According to MS0, Bi substituting for Sb in Hf3Zr3AuSb2 in P31m (1 in 6) (remark: doubtful: it includes the strain energy of another functional's geometry) has a substitution energy of 0.90 eV.